4H-SiC, antisite C on the Si sublattice paired with antisite Si on the C sublattice, 4H polytype, charge +1, spin 1/2, on the hexagonal site of C and the quasi-cubic site of Si, about Cs symmetry, nucleus: Si with 1 C at 1.84 Å and 3 Si at 2.21 to 2.27 Å, part of the defect and with the most spin | DD-PBE0 on HSE06 geometries (remark: the isotropic part lacks core polarization) | ²⁹Si isotropic hf coupling (A<sub>xx</sub> + A<sub>yy</sub> + A<sub>zz</sub>)/3 -15.0 MHz | b(²⁹Si) (A∥ = a + 2b) -42.6 MHz
zinc-blende SiGe (F-43m), Cd on Si's site, an ordered alloy, charge -1, spin 1/2, about Cs symmetry, nucleus: Si with 4 Ge at 2.40 Å, 5.95 Å from the atom with the most spin, mean of 2 alike | r2SCAN on HSE06 geometries (remark: sensitive to the k-mesh; the isotropic part lacks core polarization) | ²⁹Si isotropic hf coupling (A<sub>xx</sub> + A<sub>yy</sub> + A<sub>zz</sub>)/3 -9.71 MHz | b(²⁹Si) (A∥ = a + 2b) -2.19 MHz
hafnon (HfSiO<sub>4</sub>), antisite Si on the Hf sublattice paired with antisite Si on the Hf sublattice, charge -1, spin 1/2, about C1 symmetry, nucleus: Si with 4 O at 1.67 to 2.07 Å, part of the defect and with the most spin | DD-PBE0 on HSE06 geometries (remark: this charge is never the stable one; the isotropic part lacks core polarization) | ²⁹Si isotropic hf coupling (A<sub>xx</sub> + A<sub>yy</sub> + A<sub>zz</sub>)/3 -1653 MHz | b(²⁹Si) (A∥ = a + 2b) -56.7 MHz
diamond cubic Si (Fd-3m), In on Si's site next to Se on Si's site, charge 0, spin 1/2, about C3v symmetry, nucleus: Si with 4 Si at 2.36 Å, 4.49 Å from the atom with the most spin, mean of 3 alike | r2SCAN on HSE06 geometries (remark: probably depends on the cell's size; the isotropic part lacks core polarization) | ²⁹Si isotropic hf coupling (A<sub>xx</sub> + A<sub>yy</sub> + A<sub>zz</sub>)/3 -9.52 MHz | b(²⁹Si) (A∥ = a + 2b) 0.07 MHz
β-Si<sub>3</sub>N<sub>4</sub>, Os dopant on a Si site, charge -1, spin 1/2, about Cs symmetry, nucleus: Si with 4 N at 1.67 to 1.73 Å, 3.15 Å from the atom with the most spin | hybrid DFT (HSE06) (remark: the isotropic part lacks core polarization) | ²⁹Si isotropic hf coupling (A<sub>xx</sub> + A<sub>yy</sub> + A<sub>zz</sub>)/3 -11.6 MHz | b(²⁹Si) (A∥ = a + 2b) -1.40 MHz
BN (F-43m), Si on B's site next to a vacancy of B, charge 0, spin 1, about Cs symmetry, nucleus: Si with 4 N at 1.62 to 1.72 Å, part of the defect, 4.0 Å from the atom with the most spin | DD-PBE0 on HSE06 geometries (remark: the isotropic part lacks core polarization) | ²⁹Si isotropic hf coupling (A<sub>xx</sub> + A<sub>yy</sub> + A<sub>zz</sub>)/3 -0.68 MHz | b(²⁹Si) (A∥ = a + 2b) 0.27 MHz
orthorhombic Si<sub>2</sub>N<sub>2</sub>O (Cmc2<sub>1</sub>, orthorhombic), C dopant on a N site paired with antisite N on the O sublattice, charge -1, spin 1/2, about C1 symmetry, nucleus: Si with 1 O at 1.63 Å, 2 N at 1.73 Å and 1 C at 1.79 Å, 1.79 Å from the atom with the most spin | DD-PBE0 on HSE06 geometries (remark: the isotropic part lacks core polarization) | ²⁹Si isotropic hf coupling (A<sub>xx</sub> + A<sub>yy</sub> + A<sub>zz</sub>)/3 36.3 MHz | b(²⁹Si) (A∥ = a + 2b) -1.65 MHz